First-principles data

DFT (r2SCAN) predicts that orthorhombic BaBr2 [Pnma] has a calculated energy band gap of 4.80 eV.